Q: What does DFT-PBEsol give for AuIn2Sb2 (P-1) (-0.75% biaxial strain in the (001) plane)?
A: The length of lattice vector a is 6.452 Å, the lattice parameter b is 6.506 Å, the c lattice constant is 6.636 Å, the mass per unit volume is 9.143 g/cm^3, the average distance from each atom to its closest neighbor is 2.852 Å and the minimum first-shell distance around In is 2.847 Å.

Q: What does DFT-PBE give for RbHgH₃ (Pm3̄m, #221)?
A: The calculated bandgap is 0.00 eV.

Task: estimate the DFT-PBEsol result for InAl₃C₃ (P6̄m2, #187) (ε_[11̄00] = +0.75%, uniaxial).
Answer: length of lattice vector a 3.419 Å, c lattice constant 9.426 Å, mass per unit volume 4.057 g/cm^3, average distance from each atom to its closest neighbor 2.020 Å, minimum first-shell distance around Al 1.968 Å and longest Al–neighbour distance in the first coordination sphere 2.128 Å

Q: What does DFT-PBEsol give for NaSi₂N₃ (Cmc2₁, #36) (ε_[010] = -2.4%, uniaxial)?
A: The strain energy per atom is 5.611 meV per atom and the σ_uniaxial (tensile > 0) is -6.920 GPa.